Compound  Case  Theory  Remark  Zn 2p XPS binding-energy shift from the element's average in the defect-free film (lowest of 30 sites occupied by Zn) [eV]  Zn 2p core-level binding energy shift relative to the Zn average in the defect-free film (maximum over 30 sites where the atom is Zn) [eV]  Zn 2p core-level binding energy shift relative to the Zn average in the defect-free film, averaged over the 18 sites bonded to 3 O and 1 H [eV]  Zn 2p core-level binding energy shift relative to the Zn average in the defect-free film, averaged over the 12 sites bonded to 4 O and 1 H [eV]
amorphous InGaZnO4  nearest metal to an H on metal at interstitial H (charge -1)  HSE06 ΔSCF on r2SCAN geometries  not checked against measurements; a learned potential made the glass; without the cell's charged background, about 0.2 eV higher per unit of positive charge; some sites include a lasting rearrangement of the glass; most sites probably have a lower form  -0.62  0.49  0.01  -0.16